Relaxed structures from a DFT study of Cu(P(CH3)3)Cp adsorbed on Al-terminated θ-CuAl2(001) precovered with 6.0 C2H5 per nm²

They can include metastable forms and reference structures, such as a clean host or a free molecule. Learned potentials proposed many of the starting structures, and made any amorphous part.

A slab (Al80C30Cu31H69P), relaxed in rev-vdW-DF2 with the first 60 atoms held:
211
Lattice="13.5152 0 0 0 13.5152 0 0 0 30" pbc="T T F"
Al 2.275 0.068 6
Al 5.474 0.428 6
Al 13.447 2.275 6
Al 3.131 2.635 6
Al 7.681 2.771 6
Al 10.88 3.131 6
Al 5.338 4.978 6
Al 8.537 5.338 6
Al 13.087 5.474 6
Al 2.771 5.834 6
Al 10.744 7.681 6
Al 0.428 8.041 6
Al 4.978 8.177 6
Al 8.177 8.537 6
Al 2.635 10.384 6
Al 5.834 10.744 6
Al 10.384 10.88 6
Al 0.068 11.24 6
Al 8.041 13.087 6
Al 11.24 13.447 6
Cu 0 0 7.218
Cu 9.461 1.352 7.218
Cu 5.406 2.703 7.218
Cu 1.352 4.055 7.218
Cu 10.812 5.406 7.218
Cu 6.758 6.758 7.218
Cu 2.703 8.109 7.218
Cu 12.164 9.461 7.218
Cu 8.109 10.812 7.218
Cu 4.055 12.164 7.218
Al 3.987 0.924 8.435
Al 7.186 1.284 8.435
Al 11.736 1.419 8.435
Al 1.419 1.779 8.435
Al 9.393 3.627 8.435
Al 12.591 3.987 8.435
Al 3.627 4.122 8.435
Al 6.826 4.482 8.435
Al 1.284 6.33 8.435
Al 4.482 6.69 8.435
Al 9.033 6.826 8.435
Al 12.232 7.186 8.435
Al 6.69 9.033 8.435
Al 9.889 9.393 8.435
Al 0.924 9.529 8.435
Al 4.122 9.889 8.435
Al 12.096 11.736 8.435
Al 1.779 12.096 8.435
Al 6.33 12.232 8.435
Al 9.529 12.591 8.435
Cu 0 0 9.653
Cu 9.461 1.352 9.653
Cu 5.406 2.703 9.653
Cu 1.352 4.055 9.653
Cu 10.812 5.406 9.653
Cu 6.758 6.758 9.653
Cu 2.703 8.109 9.653
Cu 12.164 9.461 9.653
Cu 8.109 10.812 9.653
Cu 4.055 12.164 9.653
Al 5.555 0.38 10.729
Al 13.133 5.533 10.707
Al 2.286 0.079 10.808
Al 13.437 2.249 10.802
Al 3.124 2.611 10.797
Al 10.862 3.105 10.801
Al 5.322 5.009 10.772
Al 10.691 7.713 10.774
Al 5.825 10.682 10.836
Al 10.361 10.842 10.84
Al 11.221 13.431 10.83
Al 7.714 2.819 10.859
Al 8.493 5.324 10.868
Al 2.727 5.862 10.87
Al 0.483 8.09 10.859
Al 8.119 8.564 10.883
Al 0.15 11.222 10.856
Al 8.115 13.043 10.905
Al 4.928 8.107 10.95
Al 2.668 10.354 10.955
Cu 9.466 1.369 12.148
Cu 5.434 2.717 12.053
Cu 1.38 3.964 12.127
Cu 10.733 5.322 12.109
Cu 12.224 9.402 12.107
Cu 4.13 12.168 12.087
Cu -0.001 13.507 12.142
Cu 6.731 6.768 12.171
Cu 8.085 10.787 12.206
Cu 2.663 8.032 12.28
Al 3.916 0.991 12.903
Al 7.049 1.071 12.883
Al 12.578 3.861 12.873
Al 3.692 4.356 12.928
Al 9.137 7.006 12.933
Al 12.371 6.954 12.909
Al 11.912 11.716 12.901
Al 4.302 9.791 13.118
Al 1.893 12.289 13.153
Al 6.38 4.562 13.341
Al 10.037 9.592 13.41
Al 6.22 11.891 13.438
Al 9.399 12.58 13.377
Al 11.603 0.948 13.522
Al 0.824 1.853 13.562
Al 10.036 3.361 13.551
Al 1.377 6.016 13.625
Al 4.582 6.86 13.632
Al 0.629 8.805 13.627
Al 7.068 8.866 13.596
C 7.046 0.128 14.741
C 3.605 1.142 14.864
H 8.294 4.846 14.873
H 0.934 11.016 15.005
C 1.794 11.702 15.047
H 9.075 0.869 15.113
H 2.55 1.055 15.137
C 7.229 4.711 15.136
C 8.536 13.43 15.069
H 4.043 0.182 15.178
H 6.688 1.072 15.208
H 5.226 2.557 15.224
H 1.397 3.455 15.204
H 2.674 11.049 15.21
H 10.22 7.292 15.276
H 11.935 7.661 15.327
C 10.681 9.437 15.319
H 11.621 10 15.335
Cu 5.158 10.687 15.292
H 13.253 3.012 15.421
H 6.897 5.727 15.401
H 12.699 12.077 15.369
C 11.677 0.495 15.516
C 0.761 2.595 15.451
H 3.621 3.218 15.514
C 6.312 12.506 15.544
C 4.231 2.305 15.612
C 10.261 3.433 15.565
C 1.647 5.721 15.627
C 4.559 7.273 15.627
C 0.899 8.839 15.632
C 7.478 9.034 15.571
H 8.22 9.842 15.581
H 11.181 2.845 15.685
H 11.237 5.368 15.749
H 3.634 7.867 15.71
C 10.952 7.989 15.707
H 1.953 9.155 15.7
H 10.982 11.96 15.745
H 2.297 4.845 15.767
H 0.924 7.76 15.777
H 5.364 7.994 15.806
H 12.514 1.098 15.888
H 2.275 6.558 15.947
C 11.879 12.562 15.928
H 10.787 0.889 16.023
H 8.482 7.12 15.961
H 6.591 9.513 16.034
H 10.015 9.929 16.044
H 5.377 12.904 15.963
H 0.889 13.437 16.01
H 7.354 2.75 16.133
H 9.476 2.844 16.064
C 1.596 12.633 16.235
C 10.481 4.765 16.271
H 4.312 5.179 16.307
H 9.567 5.37 16.338
C 8.529 12.669 16.328
C 7.108 3.8 16.355
H 13.33 4.75 16.355
H 13.305 6.496 16.532
C 7.907 7.889 16.487
H 2.534 13.106 16.542
C 0.446 5.617 16.574
C 7.314 12.144 16.577
H 4.333 2.106 16.696
C 4.602 6.166 16.693
H 6.095 3.814 16.773
H 10.952 7.804 16.796
H 12.585 9.063 16.821
C 0.1 9.416 16.801
H 0.059 10.512 16.813
C 1.061 2.198 16.898
H 7.042 7.377 16.925
H 2.061 1.767 17.031
H 9.405 12.517 16.957
H 12.131 12.459 17.001
H 5.61 6.047 17.114
H 1.199 12.101 17.118
H 7.793 4.125 17.158
H 0.335 1.48 17.308
H 10.845 4.615 17.304
H 8.532 8.244 17.326
H 7.109 11.486 17.418
H 1.014 3.094 17.541
H 3.925 6.379 17.54
H 0.778 5.522 17.625
P 4.59 10.446 17.577
H 2.907 8.698 17.767
H 0.54 9.093 17.759
H 2.191 10.327 17.842
C 3.031 9.71 18.173
H 3.702 12.642 18.16
H 5.652 8.393 18.317
H 6.813 9.734 18.418
H 5.474 12.613 18.364
C 4.55 12.038 18.509
C 5.767 9.451 18.586
H 3.036 9.668 19.273
H 4.418 11.833 19.582
H 5.521 9.577 19.651

A slab (Al80C30Cu31H69P), relaxed in rev-vdW-DF2 with the first 60 atoms held:
211
Lattice="13.5152 0 0 0 13.5152 0 0 0 30" pbc="T T F"
Al 2.275 0.068 6
Al 5.474 0.428 6
Al 13.447 2.275 6
Al 3.131 2.635 6
Al 7.681 2.771 6
Al 10.88 3.131 6
Al 5.338 4.978 6
Al 8.537 5.338 6
Al 13.087 5.474 6
Al 2.771 5.834 6
Al 10.744 7.681 6
Al 0.428 8.041 6
Al 4.978 8.177 6
Al 8.177 8.537 6
Al 2.635 10.384 6
Al 5.834 10.744 6
Al 10.384 10.88 6
Al 0.068 11.24 6
Al 8.041 13.087 6
Al 11.24 13.447 6
Cu 0 0 7.218
Cu 9.461 1.352 7.218
Cu 5.406 2.703 7.218
Cu 1.352 4.055 7.218
Cu 10.812 5.406 7.218
Cu 6.758 6.758 7.218
Cu 2.703 8.109 7.218
Cu 12.164 9.461 7.218
Cu 8.109 10.812 7.218
Cu 4.055 12.164 7.218
Al 3.987 0.924 8.435
Al 7.186 1.284 8.435
Al 11.736 1.419 8.435
Al 1.419 1.779 8.435
Al 9.393 3.627 8.435
Al 12.591 3.987 8.435
Al 3.627 4.122 8.435
Al 6.826 4.482 8.435
Al 1.284 6.33 8.435
Al 4.482 6.69 8.435
Al 9.033 6.826 8.435
Al 12.232 7.186 8.435
Al 6.69 9.033 8.435
Al 9.889 9.393 8.435
Al 0.924 9.529 8.435
Al 4.122 9.889 8.435
Al 12.096 11.736 8.435
Al 1.779 12.096 8.435
Al 6.33 12.232 8.435
Al 9.529 12.591 8.435
Cu 0 0 9.653
Cu 9.461 1.352 9.653
Cu 5.406 2.703 9.653
Cu 1.352 4.055 9.653
Cu 10.812 5.406 9.653
Cu 6.758 6.758 9.653
Cu 2.703 8.109 9.653
Cu 12.164 9.461 9.653
Cu 8.109 10.812 9.653
Cu 4.055 12.164 9.653
Al 5.529 0.377 10.732
Al 13.147 5.59 10.746
Al 11.185 13.348 10.702
Al 13.45 2.263 10.805
Al 10.854 3.137 10.818
Al 5.308 5.018 10.753
Al 10.709 7.719 10.77
Al 2.641 10.348 10.823
Al 0.082 11.228 10.788
Al 2.294 0.056 10.903
Al 3.122 2.578 10.863
Al 7.68 2.831 10.864
Al 8.514 5.35 10.922
Al 2.736 5.857 10.863
Al 0.49 8.134 10.919
Al 4.982 8.136 10.873
Al 8.119 8.584 10.901
Al 5.865 10.73 10.863
Al 10.335 10.794 10.915
Al 8.093 13.048 10.889
Cu 5.39 2.698 12.057
Cu 1.403 3.986 12.147
Cu 10.787 5.41 12.13
Cu 12.195 9.493 12.138
Cu 4.051 12.121 12.119
Cu 0.042 13.505 12.114
Cu 9.384 1.42 12.167
Cu 6.774 6.796 12.192
Cu 2.717 8.046 12.216
Cu 8.122 10.842 12.237
Al 7.03 1.026 12.914
Al 12.621 3.993 12.914
Al 3.751 4.391 12.93
Al 11.873 11.868 12.95
Al 11.677 1.336 12.95
Al 9.2 7.112 12.998
Al 12.384 7.153 12.973
Al 4.347 9.779 12.987
Al 1.677 11.799 13.006
Al 4.123 0.861 13.135
Al 6.604 4.524 13.198
Al 1.457 6.187 13.503
Al 6.171 11.954 13.54
Al 0.809 1.899 13.554
Al 10.003 3.49 13.586
Al 4.646 6.913 13.646
Al 7.012 8.979 13.572
Al 0.841 9.247 13.594
Al 10.065 9.647 13.588
Al 9.287 12.731 13.556
C 3.713 1.181 15.07
H 7.95 2.142 15.12
H 2.857 3.187 15.13
C 7.052 4.133 15.108
H 2.812 0.626 15.363
H 4.6 3.155 15.396
H 13.019 4.6 15.38
H 7.957 4.696 15.366
H 11.638 10.485 15.375
H 4.551 0.638 15.542
H 6.22 2.133 15.477
C 1.384 5.732 15.473
C 10.706 9.908 15.498
H 3.672 11.923 15.535
C 5.862 11.883 15.539
C 9.065 12.999 15.548
H 13.237 13.245 15.536
C 0.491 1.782 15.557
C 3.67 2.608 15.597
C 7.147 2.703 15.626
H 11.325 3.127 15.644
C 10.297 3.527 15.597
H 6.234 4.66 15.63
H 2.059 4.882 15.643
H 8.651 7.081 15.594
C 4.391 7.28 15.624
H 3.369 7.687 15.584
C 7.401 8.866 15.551
C 0.923 9.138 15.612
H 8.27 0.226 15.719
H 13.046 2.316 15.668
H 11.501 7.872 15.684
H 4.358 10.301 15.701
H 10.829 0.771 15.79
H 10.582 5.702 15.781
H 6.932 6.76 15.809
H 1.912 8.693 15.811
H 8.209 9.572 15.797
H 5.015 8.132 15.924
H 6.01 12.922 15.885
C 13.508 5.389 15.984
H 12.837 6.261 15.961
H 0.185 8.409 15.974
H 6.671 11.304 16.009
C 4.502 11.359 15.991
H 8.681 12.056 15.972
H 1.218 2.382 16.123
H 9.678 2.762 16.085
H 1.789 6.565 16.062
C 7.728 7.47 16.058
H 6.507 9.256 16.063
H 10.025 10.56 16.063
H 1.585 11.168 16.07
C 0.347 0.386 16.161
C 11.005 8.642 16.301
H 13.359 10.938 16.275
H 11.088 12.607 16.279
H 1.317 13.395 16.281
C 10.346 13.418 16.27
C 10.246 4.842 16.381
H 4.034 5.232 16.361
C 0.821 10.446 16.395
H 3.499 2.653 16.689
H 7.377 2.667 16.707
H 9.233 5.07 16.739
C 4.452 6.19 16.701
H 10.092 8.189 16.707
H 0.009 5.012 17.023
H 5.481 6.002 17.039
H 4.377 11.393 17.088
H 13.396 0.421 17.161
H 7.882 7.43 17.153
H 11.675 8.85 17.154
H 10.158 0.188 17.322
H 10.895 4.8 17.272
H 0.971 10.283 17.477
H 3.886 6.494 17.598
H 4.369 0.223 17.77
H 7.244 13.009 17.907
H 3.421 9.238 18.083
H 6.06 8.648 18.229
C 4.47 0.569 18.808
H 4.835 1.608 18.812
H 7.413 0.95 18.945
C 7.231 13.378 18.942
C 4.021 9.207 18.99
C 5.412 8.895 19.066
H 3.477 0.53 19.278
H 8.036 12.873 19.495
P 5.616 12.974 19.718
Cu 5.1 10.932 19.818
C 3.55 9.443 20.316
C 5.799 8.936 20.439
H 2.528 9.688 20.596
H 6.792 8.73 20.829
H 6.027 1.377 21.202
C 4.648 9.274 21.211
C 5.754 0.318 21.335
H 4.794 0.254 21.864
H 6.517 13.335 21.947
H 4.611 9.373 22.293

A slab (Al80C30Cu31H69P), relaxed in rev-vdW-DF2 with the first 60 atoms held:
211
Lattice="13.5152 0 0 0 13.5152 0 0 0 30" pbc="T T F"
Al 2.275 0.068 6
Al 5.474 0.428 6
Al 13.447 2.275 6
Al 3.131 2.635 6
Al 7.681 2.771 6
Al 10.88 3.131 6
Al 5.338 4.978 6
Al 8.537 5.338 6
Al 13.087 5.474 6
Al 2.771 5.834 6
Al 10.744 7.681 6
Al 0.428 8.041 6
Al 4.978 8.177 6
Al 8.177 8.537 6
Al 2.635 10.384 6
Al 5.834 10.744 6
Al 10.384 10.88 6
Al 0.068 11.24 6
Al 8.041 13.087 6
Al 11.24 13.447 6
Cu 0 0 7.218
Cu 9.461 1.352 7.218
Cu 5.406 2.703 7.218
Cu 1.352 4.055 7.218
Cu 10.812 5.406 7.218
Cu 6.758 6.758 7.218
Cu 2.703 8.109 7.218
Cu 12.164 9.461 7.218
Cu 8.109 10.812 7.218
Cu 4.055 12.164 7.218
Al 3.987 0.924 8.435
Al 7.186 1.284 8.435
Al 11.736 1.419 8.435
Al 1.419 1.779 8.435
Al 9.393 3.627 8.435
Al 12.591 3.987 8.435
Al 3.627 4.122 8.435
Al 6.826 4.482 8.435
Al 1.284 6.33 8.435
Al 4.482 6.69 8.435
Al 9.033 6.826 8.435
Al 12.232 7.186 8.435
Al 6.69 9.033 8.435
Al 9.889 9.393 8.435
Al 0.924 9.529 8.435
Al 4.122 9.889 8.435
Al 12.096 11.736 8.435
Al 1.779 12.096 8.435
Al 6.33 12.232 8.435
Al 9.529 12.591 8.435
Cu 0 0 9.653
Cu 9.461 1.352 9.653
Cu 5.406 2.703 9.653
Cu 1.352 4.055 9.653
Cu 10.812 5.406 9.653
Cu 6.758 6.758 9.653
Cu 2.703 8.109 9.653
Cu 12.164 9.461 9.653
Cu 8.109 10.812 9.653
Cu 4.055 12.164 9.653
Al 5.516 0.383 10.748
Al 13.133 5.553 10.741
Al 10.711 7.708 10.742
Al 13.445 2.246 10.78
Al 3.127 2.586 10.838
Al 7.717 2.815 10.823
Al 10.875 3.107 10.806
Al 5.328 5.017 10.752
Al 2.76 5.847 10.811
Al 0.469 8.095 10.829
Al 2.277 0.059 10.933
Al 8.527 5.334 10.88
Al 8.144 8.562 10.878
Al 2.658 10.357 10.949
Al 5.823 10.701 10.863
Al 10.353 10.836 10.896
Al 0.128 11.218 10.862
Al 8.108 13.047 10.89
Al 11.218 13.448 10.86
Al 4.967 8.118 10.963
Cu 5.435 2.689 12.032
Cu 1.404 4.018 12.094
Cu 10.794 5.342 12.092
Cu 12.189 9.428 12.102
Cu 4.096 12.194 12.131
Cu 13.511 13.51 12.147
Cu 9.462 1.421 12.179
Cu 6.787 6.759 12.172
Cu 2.721 8.004 12.203
Cu 8.108 10.791 12.198
Al 12.607 3.812 12.834
Al 7.053 1.029 12.872
Al 3.778 4.386 12.879
Al 11.941 11.745 12.946
Al 9.211 7.04 12.959
Al 12.288 7.04 12.973
Al 3.98 1.018 13.076
Al 6.827 4.393 13.071
Al 4.232 9.802 13.144
Al 1.786 12.065 13.207
Al 9.439 12.591 13.34
Al 1.005 1.87 13.441
Al 6.206 11.866 13.449
Al 11.643 1.061 13.53
Al 1.482 6.063 13.512
Al 0.71 8.741 13.484
Al 6.996 8.928 13.492
Al 10.04 3.485 13.601
Al 4.648 6.824 13.609
Al 10.084 9.5 13.589
C 7.04 0.001 14.719
C 3.974 1.508 15.045
C 7.306 4.395 15.012
H 3.213 12.64 15.029
C 8.531 13.338 15.046
H 1.685 0.005 15.088
H 9.041 0.793 15.082
H 5.037 3.417 15.06
H 8.195 5.038 15.067
C 2.123 12.507 15.144
H 6.681 0.955 15.155
H 3.28 3.565 15.159
H 0.499 10.511 15.159
H 13.372 2.878 15.282
H 1.472 3.47 15.25
H 6.487 5.056 15.347
C 0.873 9.486 15.312
H 11.714 10.152 15.318
Cu 5.205 10.57 15.313
H 4.815 0.919 15.439
C 0.903 2.538 15.357
C 7.489 8.934 15.444
H 3.09 1.093 15.527
C 4.138 2.949 15.474
H 11.571 3.568 15.525
C 1.441 5.951 15.533
H 1.958 9.606 15.479
C 10.632 10.006 15.48
C 11.63 0.809 15.553
H 8.122 2.453 15.636
C 10.491 3.782 15.575
H 10.577 5.974 15.632
C 4.532 7.212 15.606
H 8.834 7.252 15.579
H 3.553 7.721 15.633
H 8.253 9.712 15.572
H 10.216 11.02 15.581
C 6.313 12.396 15.57
H 13.196 12.815 15.568
H 12.827 6.403 15.744
H 5.26 8.003 15.817
H 10.611 0.916 15.945
H 2.152 5.198 15.899
H 7.149 6.842 15.894
H 1.846 6.918 15.865
H 12.169 1.671 15.96
C 7.439 3.234 15.994
H 13.228 4.702 15.99
H 6.628 9.328 16.021
H 11.602 12.18 15.953
H 5.376 12.795 15.991
C 7.908 7.612 16.054
C 12.257 13.047 16.088
H 6.476 2.756 16.211
H 10.076 2.975 16.193
C 0.072 5.724 16.161
C 10.325 5.123 16.287
H 12.73 8.467 16.329
C 8.547 12.596 16.314
H 4.072 5.223 16.432
H 4.192 3.048 16.575
C 0.193 8.903 16.55
C 1.896 11.989 16.551
C 7.339 12.063 16.59
H 9.303 5.278 16.657
C 4.597 6.143 16.701
H 2.521 11.11 16.724
C 1.107 1.981 16.766
H 10.638 8.213 16.78
C 10.429 9.292 16.82
H 0.862 11.707 16.779
H 0.619 1.013 16.922
H 5.633 5.861 16.944
H 9.435 12.472 16.935
H 2.168 1.863 17.025
H 7.84 3.579 16.964
H 0.793 8.114 17.018
H 8.115 7.662 17.137
H 10.993 5.188 17.162
H 9.404 9.415 17.193
H 12.483 13.112 17.169
H 0.08 5.886 17.255
H 0.03 9.682 17.318
H 2.184 12.765 17.283
H 7.147 11.424 17.448
H 0.681 2.681 17.509
H 4.143 6.49 17.647
H 11.098 9.723 17.586
P 4.679 10.126 17.639
H 3.055 8.299 17.695
H 5.97 8.107 18.107
H 2.306 9.824 18.222
C 3.212 9.212 18.28
H 6.99 9.549 18.302
H 3.797 12.262 18.449
C 5.989 9.138 18.483
H 5.567 12.2 18.617
C 4.642 11.619 18.723
H 3.392 8.942 19.332
H 5.791 9.128 19.565
H 4.531 11.311 19.773
